Computed values

Q: What does LAK give for AlGeSiO6 (space group P2) (in the GaGeSiO6 lattice)?
A: The DOS near EF (about ±0.2 eV) is 0.749 states/eV per atom.

Task: estimate the DFT-PBE result for CuOsCa2O6 (space group Fm-3m) (on the lattice of LiOsCa2O6) (remark: doubtful).
Answer: DOS near EF (about ±0.2 eV) 0.620 states/eV per atom, spin polarization ratio near the Fermi energy 55.53 % and maximum local spin moment 1.184 μB

Q: What does TPSS give for cubic perovskite BaMoO3 (space group Pm-3m) ((110) in-plane biaxial strain of +2%, no out-of-plane cell relaxation) (remark: doubtful: the k-mesh, or the interpolation on it, may be too coarse)?
A: The DOS near EF (about ±0.2 eV) is 0.397 states/eV per atom.

Q: What does PBE+rVV10L give for ε-trinickel nitride ((0001) biaxial strain, ε = +2%)?
A: The DOS near EF (about ±0.2 eV) is 0.585 states/eV per atom, the energy difference ΔE with respect to the unstrained lattice is 6.101 meV per atom and the direction-averaged in-plane stress σip (positive for tension) is 4.931 GPa.